When Ru diffusion in fcc Cu along the Σ3 (112) symmetric tilt grain boundary with tilt axis [1$\bar{1}$0] is calculated with PBEsol (remark: the same calculation in r2SCAN missed its lab check), the E$_{seg}$ relative to the most stable bulk Cu site (negative = bound) is -0.08 eV.